- amorphous InGaZnO4, O atom (neighbours Ga at 1.85 Å (which has 4 O), Zn at 1.89 Å (3 O), Zn at 1.98 Å (4 O); 3.93 Å from the defect) at an O vacancy (charge +2; the missing O was bonded to 2 Ga and 1 Zn; nearest metals Zn at 1.8 Å, Ga at 2.2 Å, Ga at 2.3 Å, Zn at 2.9 Å and Zn at 3.4 Å): HSE06 on r2SCAN geometries (remark: such values missed their lab check; a learned potential made the glass) quadrupole coupling C_Q of ¹⁷O 5.39 MHz, field-gradient asymmetry η 0.26